Simulation summary

Q: What does HSE06 give for cubic Zn2IrTi (F-43m, No. 216)?
A: The DOS within ~0.2 eV of E_F is 0.595 states/eV per atom and the mean magnitude of the group velocity on the Fermi surface is 4.176 10⁵ m/s.

Task: estimate the HSE06+D3(BJ) result for monoclinic MoV2Te6 (C2/m, No. 12) ([010] axis strained by -2.25%, remaining dimensions unchanged).
Answer: DOS within ~0.2 eV of E_F 0.259 states/eV per atom, strain energy per atom 5.444 meV per atom and σ (uniaxial, tension positive) -3.379 GPa